DFT results

transition-state theory with Eckart tunneling on r2SCAN-D4//ωB97X-D3(BJ) gives the gas-phase protolysis Ir(EtCp)(chd) + HCl → Ir(chd)Cl + EtCpH (EtCpH: 1-ethylcyclopentadiene, chd: 1,3-cyclohexadiene) (remark: the same calculation in ωB97M-V missed its lab check on rates) a log₁₀ of the second-order rate constant (cm³ molecule⁻¹ s⁻¹) in the infinite-pressure limit at 100 °C of -26.5, a log₁₀ of the second-order rate constant (cm³ molecule⁻¹ s⁻¹) in the infinite-pressure limit at 200 °C of -23.8, a log₁₀ of the second-order rate constant (cm³ molecule⁻¹ s⁻¹) in the infinite-pressure limit at 300 °C of -22.0 and a log₁₀ of the second-order rate constant (cm³ molecule⁻¹ s⁻¹) in the infinite-pressure limit at 400 °C of -20.7.
transition-state theory with Eckart tunneling on r2SCAN-D4//ωB97X-D3(BJ) gives the gas-phase reaction HfCl4 + cyclo[OSiH2OSiH2OSiH2OSiH2] → Hf(OSiH2OSiH2OSiH2OSiH2Cl)Cl3 (second reactant: a molecular model of a siloxane ring of four Si; surface modeled: silica) (remark: not checked against measurements; another of the model's groups binds in the highest saddle, which may lie too low) a log₁₀ of the second-order rate constant (cm³ molecule⁻¹ s⁻¹) in the infinite-pressure limit at 100 °C of -21.9, a log₁₀ of the second-order rate constant (cm³ molecule⁻¹ s⁻¹) in the infinite-pressure limit at 200 °C of -20.5, a log₁₀ of the second-order rate constant (cm³ molecule⁻¹ s⁻¹) in the infinite-pressure limit at 300 °C of -19.6 and a log₁₀ of the second-order rate constant (cm³ molecule⁻¹ s⁻¹) in the infinite-pressure limit at 400 °C of -19.0.
transition-state theory with Eckart tunneling on r2SCAN-D4//ωB97X-D3(BJ) predicts that the exchange reaction SiCl4(g) + AlI3(g) → SiCl3I(g) + AlClI2(g) (remark: not checked against measurements) has a log₁₀ of the second-order rate constant (cm³ molecule⁻¹ s⁻¹) in the infinite-pressure limit at 100 °C of -25.8, a log₁₀ of the second-order rate constant (cm³ molecule⁻¹ s⁻¹) in the infinite-pressure limit at 200 °C of -23.5, a log₁₀ of the second-order rate constant (cm³ molecule⁻¹ s⁻¹) in the infinite-pressure limit at 300 °C of -22.0 and a log₁₀ of the second-order rate constant (cm³ molecule⁻¹ s⁻¹) in the infinite-pressure limit at 400 °C of -21.0.
transition-state theory with Eckart tunneling on CCSD(T)//ωB97X-D3(BJ) predicts that the abstraction reaction MoF5 + H → MoF4 + HF in the gas phase (remark: not checked against measurements; its basis overbinds saddles with such heavy atoms, so the barrier is probably too low) has a log₁₀ of the second-order rate constant (cm³ molecule⁻¹ s⁻¹) in the infinite-pressure limit at 100 °C of -17.1, a log₁₀ of the second-order rate constant (cm³ molecule⁻¹ s⁻¹) in the infinite-pressure limit at 200 °C of -15.8, a log₁₀ of the second-order rate constant (cm³ molecule⁻¹ s⁻¹) in the infinite-pressure limit at 300 °C of -14.9 and a log₁₀ of the second-order rate constant (cm³ molecule⁻¹ s⁻¹) in the infinite-pressure limit at 400 °C of -14.3.
transition-state theory with Eckart tunneling on ωB97M-V//ωB97X-D3(BJ) gives gas-phase ligand exchange between SiCl(CH3)3 and SiH3N(CH3)2 to give Si(CH3)3(N(CH3)2) and SiH3Cl (remark: not checked against measurements) a log₁₀ of the second-order rate constant (cm³ molecule⁻¹ s⁻¹) in the infinite-pressure limit at 100 °C of -32.6, a log₁₀ of the second-order rate constant (cm³ molecule⁻¹ s⁻¹) in the infinite-pressure limit at 200 °C of -29.2, a log₁₀ of the second-order rate constant (cm³ molecule⁻¹ s⁻¹) in the infinite-pressure limit at 300 °C of -27.0 and a log₁₀ of the second-order rate constant (cm³ molecule⁻¹ s⁻¹) in the infinite-pressure limit at 400 °C of -25.4.
transition-state theory with Eckart tunneling on PW6B95-D3(BJ)//ωB97X-D3(BJ) gives the gas-phase silylation TiF4 + SiH2Cl2 → Ti(SiHCl2)F3 + HF (remark: not checked against measurements) a log₁₀ of the second-order rate constant (cm³ molecule⁻¹ s⁻¹) in the infinite-pressure limit at 100 °C of -43.3, a log₁₀ of the second-order rate constant (cm³ molecule⁻¹ s⁻¹) in the infinite-pressure limit at 200 °C of -37.0, a log₁₀ of the second-order rate constant (cm³ molecule⁻¹ s⁻¹) in the infinite-pressure limit at 300 °C of -32.9 and a log₁₀ of the second-order rate constant (cm³ molecule⁻¹ s⁻¹) in the infinite-pressure limit at 400 °C of -30.0.
transition-state theory with Eckart tunneling on PBE0-D3(BJ)//ωB97X-D3(BJ) gives the exchange reaction RuF5(g) + SiH2Cl2(g) → RuHF4(g) + SiHCl2F(g) (remark: not checked against measurements; overstated, as the saddle lies below the reactants) a log₁₀ of the second-order rate constant (cm³ molecule⁻¹ s⁻¹) in the infinite-pressure limit at 100 °C of -9.6, a log₁₀ of the second-order rate constant (cm³ molecule⁻¹ s⁻¹) in the infinite-pressure limit at 200 °C of -10.0, a log₁₀ of the second-order rate constant (cm³ molecule⁻¹ s⁻¹) in the infinite-pressure limit at 300 °C of -10.7 and a log₁₀ of the second-order rate constant (cm³ molecule⁻¹ s⁻¹) in the infinite-pressure limit at 400 °C of -11.3.
transition-state theory with Eckart tunneling on ωB97M-V//ωB97X-D3(BJ) gives the gas-phase reaction HfCpCl3 + Si(NH2)3 → HfCpCl2 + SiCl(NH2)3 (second reactant: a molecular model of a K centre, which is a threefold Si with an unpaired electron; surface modeled: silicon nitride) (remark: not checked against measurements; another of the model's groups binds in the highest saddle, which may lie too low; a far lower saddle may exist; overstated, as the saddle lies below the reactants; strong spin-orbit coupling is left out) a log₁₀ of the second-order rate constant (cm³ molecule⁻¹ s⁻¹) in the infinite-pressure limit at 100 °C of -15.4, a log₁₀ of the second-order rate constant (cm³ molecule⁻¹ s⁻¹) in the infinite-pressure limit at 200 °C of -15.7, a log₁₀ of the second-order rate constant (cm³ molecule⁻¹ s⁻¹) in the infinite-pressure limit at 300 °C of -16.0 and a log₁₀ of the second-order rate constant (cm³ molecule⁻¹ s⁻¹) in the infinite-pressure limit at 400 °C of -16.1.
transition-state theory with Eckart tunneling on PBE0-D3(BJ)//ωB97X-D3(BJ) predicts that the gas-phase protolysis Pt(MeCp)(CH3)3 + H2O2 → Pt(MeCp)(CH3)2(OOH) + CH4 (remark: the same calculation in ωB97M-V missed its lab check on rates) has a log₁₀ of the second-order rate constant (cm³ molecule⁻¹ s⁻¹) in the infinite-pressure limit at 100 °C of -35.7, a log₁₀ of the second-order rate constant (cm³ molecule⁻¹ s⁻¹) in the infinite-pressure limit at 200 °C of -31.4, a log₁₀ of the second-order rate constant (cm³ molecule⁻¹ s⁻¹) in the infinite-pressure limit at 300 °C of -28.5 and a log₁₀ of the second-order rate constant (cm³ molecule⁻¹ s⁻¹) in the infinite-pressure limit at 400 °C of -26.4.
transition-state theory with Eckart tunneling on PW6B95-D3(BJ)//ωB97X-D3(BJ) predicts that the gas-phase proton-transfer reaction TaF5 + N2H4 → Ta(NH2NH)F4 + HF (remark: the same calculation in ωB97M-V missed its lab check on rates; the pair may be trapped as a complex) has a log₁₀ of the second-order rate constant (cm³ molecule⁻¹ s⁻¹) in the infinite-pressure limit at 100 °C of -17.0, a log₁₀ of the second-order rate constant (cm³ molecule⁻¹ s⁻¹) in the infinite-pressure limit at 200 °C of -16.5, a log₁₀ of the second-order rate constant (cm³ molecule⁻¹ s⁻¹) in the infinite-pressure limit at 300 °C of -16.1 and a log₁₀ of the second-order rate constant (cm³ molecule⁻¹ s⁻¹) in the infinite-pressure limit at 400 °C of -15.7.
transition-state theory with Eckart tunneling on PBE0-D3(BJ)//ωB97X-D3(BJ) gives the gas-phase silylation Ir(CH2CHCH2)(CO)3 + SiH4 → Ir(SiH3)(CO)3 + CH3CHCH2 (remark: not checked against measurements; part of the path wasn't followed, so the barrier may be higher; one step's saddle wasn't found in DFT) a log₁₀ of the second-order rate constant (cm³ molecule⁻¹ s⁻¹) in the infinite-pressure limit at 100 °C of -20.5, a log₁₀ of the second-order rate constant (cm³ molecule⁻¹ s⁻¹) in the infinite-pressure limit at 200 °C of -18.9, a log₁₀ of the second-order rate constant (cm³ molecule⁻¹ s⁻¹) in the infinite-pressure limit at 300 °C of -17.8 and a log₁₀ of the second-order rate constant (cm³ molecule⁻¹ s⁻¹) in the infinite-pressure limit at 400 °C of -17.0.
transition-state theory with Eckart tunneling on ωB97M-V//ωB97X-D3(BJ) gives the gas-phase ligand exchange Ir(EtCp)(chd) + AlH3 → IrH(chd) + AlH2(EtCp) (chd: 1,3-cyclohexadiene) (remark: not checked against measurements; in ωB97M-V at 300 °C it's limited by the products' separation, so only an upper bound) a log₁₀ of the second-order rate constant (cm³ molecule⁻¹ s⁻¹) in the infinite-pressure limit at 100 °C of -29.9, a log₁₀ of the second-order rate constant (cm³ molecule⁻¹ s⁻¹) in the infinite-pressure limit at 200 °C of -24.9, a log₁₀ of the second-order rate constant (cm³ molecule⁻¹ s⁻¹) in the infinite-pressure limit at 300 °C of -21.7 and a log₁₀ of the second-order rate constant (cm³ molecule⁻¹ s⁻¹) in the infinite-pressure limit at 400 °C of -19.4.
transition-state theory with Eckart tunneling on PW6B95-D3(BJ)//ωB97X-D3(BJ) gives the gas-phase proton-transfer reaction TiCl4 + N2H4 → Ti(NH2NH)Cl3 + HCl (remark: the same calculation in ωB97M-V missed its lab check on rates) a log₁₀ of the second-order rate constant (cm³ molecule⁻¹ s⁻¹) in the infinite-pressure limit at 100 °C of -16.4, a log₁₀ of the second-order rate constant (cm³ molecule⁻¹ s⁻¹) in the infinite-pressure limit at 200 °C of -15.9, a log₁₀ of the second-order rate constant (cm³ molecule⁻¹ s⁻¹) in the infinite-pressure limit at 300 °C of -15.6 and a log₁₀ of the second-order rate constant (cm³ molecule⁻¹ s⁻¹) in the infinite-pressure limit at 400 °C of -15.3.
transition-state theory with Eckart tunneling on PW6B95-D3(BJ)//ωB97X-D3(BJ) predicts that the gas-phase proton-transfer reaction RhCl(CO)2 + HCOOH → Rh(HCOO)(CO)2 + HCl (remark: the same calculation in ωB97M-V missed its lab check on rates; overstated, as the saddle lies below the reactants) has a log₁₀ of the second-order rate constant (cm³ molecule⁻¹ s⁻¹) in the infinite-pressure limit at 100 °C of -11.8, a log₁₀ of the second-order rate constant (cm³ molecule⁻¹ s⁻¹) in the infinite-pressure limit at 200 °C of -12.5, a log₁₀ of the second-order rate constant (cm³ molecule⁻¹ s⁻¹) in the infinite-pressure limit at 300 °C of -13.0 and a log₁₀ of the second-order rate constant (cm³ molecule⁻¹ s⁻¹) in the infinite-pressure limit at 400 °C of -13.2.
transition-state theory with Eckart tunneling on PBE0-D3(BJ)//ωB97X-D3(BJ) predicts that the gas-phase abstraction Co(tmeda)Cl2 + SiH3 → Co(tmeda)Cl + SiH3Cl (tmeda: tetramethylethylenediamine) (remark: not checked against measurements; in ωB97M-V at 300 °C it's limited by collisions, so only an upper bound; overstated, as the saddle lies below the reactants) has a log₁₀ of the second-order rate constant (cm³ molecule⁻¹ s⁻¹) in the infinite-pressure limit at 100 °C of -9.4, a log₁₀ of the second-order rate constant (cm³ molecule⁻¹ s⁻¹) in the infinite-pressure limit at 200 °C of -9.4, a log₁₀ of the second-order rate constant (cm³ molecule⁻¹ s⁻¹) in the infinite-pressure limit at 300 °C of -9.7 and a log₁₀ of the second-order rate constant (cm³ molecule⁻¹ s⁻¹) in the infinite-pressure limit at 400 °C of -10.3.
transition-state theory with Eckart tunneling on ωB97M-V//ωB97X-D3(BJ) gives the gas-phase reaction MoOF4 + C6H5OH → MoO(OC6H5)F3 + HF (second reactant: a molecular model of a phenolic hydroxyl; surface modeled: an oxidised carbon mask, or a resist) (remark: not checked against measurements) a log₁₀ of the second-order rate constant (cm³ molecule⁻¹ s⁻¹) in the infinite-pressure limit at 100 °C of -18.0, a log₁₀ of the second-order rate constant (cm³ molecule⁻¹ s⁻¹) in the infinite-pressure limit at 200 °C of -17.4, a log₁₀ of the second-order rate constant (cm³ molecule⁻¹ s⁻¹) in the infinite-pressure limit at 300 °C of -17.0 and a log₁₀ of the second-order rate constant (cm³ molecule⁻¹ s⁻¹) in the infinite-pressure limit at 400 °C of -16.7.
transition-state theory with Eckart tunneling on PW6B95-D3(BJ)//ωB97X-D3(BJ) predicts that the gas-phase reaction Mo(MeCp)(CO)2(NO) + Si(OH)(NH2)3 → Mo(OSi(NH2)3)(CO)2(NO) + MeCpH (second reactant: a molecular model of a silanol on nitride; surface modeled: silicon nitride; MeCpH: 1-methylcyclopentadiene) (remark: not checked against measurements; another of the model's groups binds in the highest saddle, which may lie too low; part of the path wasn't followed, so the barrier may be higher) has a log₁₀ of the second-order rate constant (cm³ molecule⁻¹ s⁻¹) in the infinite-pressure limit at 100 °C of -26.8, a log₁₀ of the second-order rate constant (cm³ molecule⁻¹ s⁻¹) in the infinite-pressure limit at 200 °C of -24.8, a log₁₀ of the second-order rate constant (cm³ molecule⁻¹ s⁻¹) in the infinite-pressure limit at 300 °C of -23.5 and a log₁₀ of the second-order rate constant (cm³ molecule⁻¹ s⁻¹) in the infinite-pressure limit at 400 °C of -22.5.
transition-state theory with Eckart tunneling on PW6B95-D3(BJ)//ωB97X-D3(BJ) predicts that the reaction MoOCl3(g) + SiH3N(CH3)2(g) → MoO(N(CH3)2)Cl2(g) + SiH3Cl(g) (remark: not checked against measurements; overstated, as the saddle lies below the reactants) has a log₁₀ of the second-order rate constant (cm³ molecule⁻¹ s⁻¹) in the infinite-pressure limit at 100 °C of -13.0, a log₁₀ of the second-order rate constant (cm³ molecule⁻¹ s⁻¹) in the infinite-pressure limit at 200 °C of -13.6, a log₁₀ of the second-order rate constant (cm³ molecule⁻¹ s⁻¹) in the infinite-pressure limit at 300 °C of -14.0 and a log₁₀ of the second-order rate constant (cm³ molecule⁻¹ s⁻¹) in the infinite-pressure limit at 400 °C of -14.3.
transition-state theory with Eckart tunneling on PBE0-D3(BJ)//ωB97X-D3(BJ) gives the gas-phase proton-transfer reaction SiH2I2 + HCOOH → SiHI2OCHO + H2 (remark: the same calculation in ωB97M-V missed its lab check on rates) a log₁₀ of the second-order rate constant (cm³ molecule⁻¹ s⁻¹) in the infinite-pressure limit at 100 °C of -25.5, a log₁₀ of the second-order rate constant (cm³ molecule⁻¹ s⁻¹) in the infinite-pressure limit at 200 °C of -23.3, a log₁₀ of the second-order rate constant (cm³ molecule⁻¹ s⁻¹) in the infinite-pressure limit at 300 °C of -21.9 and a log₁₀ of the second-order rate constant (cm³ molecule⁻¹ s⁻¹) in the infinite-pressure limit at 400 °C of -20.8.
transition-state theory with Eckart tunneling on PBE0-D3(BJ)//ωB97X-D3(BJ) gives the gas-phase protolysis Ir(acac)(cod) + HI → Ir(cod)I + Hacac (Hacac: acetylacetone (enol), acac: acetylacetonate, cod: 1,5-cyclooctadiene) (remark: the same calculation in ωB97M-V missed its lab check on rates) a log₁₀ of the second-order rate constant (cm³ molecule⁻¹ s⁻¹) in the infinite-pressure limit at 100 °C of -16.1, a log₁₀ of the second-order rate constant (cm³ molecule⁻¹ s⁻¹) in the infinite-pressure limit at 200 °C of -15.6, a log₁₀ of the second-order rate constant (cm³ molecule⁻¹ s⁻¹) in the infinite-pressure limit at 300 °C of -15.2 and a log₁₀ of the second-order rate constant (cm³ molecule⁻¹ s⁻¹) in the infinite-pressure limit at 400 °C of -15.0.
transition-state theory with Eckart tunneling on PBE0-D3(BJ)//ωB97X-D3(BJ) gives the gas-phase reaction CoCp(CO)2 + Si(OH)(NH2)3 → Co(OSi(NH2)3)(CO)2 + CpH (second reactant: a molecular model of a silanol on nitride; surface modeled: silicon nitride) (remark: not checked against measurements; another of the model's groups binds in the highest saddle, which may lie too low; needs a change of spin, so may be far slower) a log10 of the HPL rate coefficient (cm³ molecule⁻¹ s⁻¹) on the triplet PES at 100 °C of -25.3, a log10 of the HPL rate coefficient (cm³ molecule⁻¹ s⁻¹) on the triplet PES at 200 °C of -23.1, a log10 of the HPL rate coefficient (cm³ molecule⁻¹ s⁻¹) on the triplet PES at 300 °C of -21.7 and a log10 of the HPL rate coefficient (cm³ molecule⁻¹ s⁻¹) on the triplet PES at 400 °C of -20.6.
transition-state theory with Eckart tunneling on ωB97M-V//ωB97X-D3(BJ) gives the gas-phase abstraction TaI5 + CH3 → TaI4 + CH3I (remark: not checked against measurements; strong spin-orbit coupling is left out) a log₁₀ of the second-order rate constant (cm³ molecule⁻¹ s⁻¹) in the infinite-pressure limit at 100 °C of -14.0, a log₁₀ of the second-order rate constant (cm³ molecule⁻¹ s⁻¹) in the infinite-pressure limit at 200 °C of -13.6, a log₁₀ of the second-order rate constant (cm³ molecule⁻¹ s⁻¹) in the infinite-pressure limit at 300 °C of -13.4 and a log₁₀ of the second-order rate constant (cm³ molecule⁻¹ s⁻¹) in the infinite-pressure limit at 400 °C of -13.2.
transition-state theory with Eckart tunneling on PBE0-D3(BJ)//ωB97X-D3(BJ) predicts that the gas-phase proton-transfer reaction SiH3N(CH3)2 + CH3OH → SiH3OCH3 + HN(CH3)2 (remark: the same calculation in ωB97M-V missed its lab check on rates) has a log₁₀ of the second-order rate constant (cm³ molecule⁻¹ s⁻¹) in the infinite-pressure limit at 100 °C of -21.1, a log₁₀ of the second-order rate constant (cm³ molecule⁻¹ s⁻¹) in the infinite-pressure limit at 200 °C of -19.8, a log₁₀ of the second-order rate constant (cm³ molecule⁻¹ s⁻¹) in the infinite-pressure limit at 300 °C of -18.9 and a log₁₀ of the second-order rate constant (cm³ molecule⁻¹ s⁻¹) in the infinite-pressure limit at 400 °C of -18.3.
transition-state theory with Eckart tunneling on CCSD(T)//ωB97X-D3(BJ) predicts that the gas-phase protolysis TaF5 + (CH3)2NNH2 → Ta(CH3N(CH3)NH)F4 + HF (remark: the same calculation in ωB97M-V missed its lab check on rates; the pair may be trapped as a complex; its basis overbinds saddles with such heavy atoms, so the barrier is probably too low) has a log₁₀ of the second-order rate constant (cm³ molecule⁻¹ s⁻¹) in the infinite-pressure limit at 100 °C of -14.9, a log₁₀ of the second-order rate constant (cm³ molecule⁻¹ s⁻¹) in the infinite-pressure limit at 200 °C of -15.0, a log₁₀ of the second-order rate constant (cm³ molecule⁻¹ s⁻¹) in the infinite-pressure limit at 300 °C of -15.0 and a log₁₀ of the second-order rate constant (cm³ molecule⁻¹ s⁻¹) in the infinite-pressure limit at 400 °C of -15.0.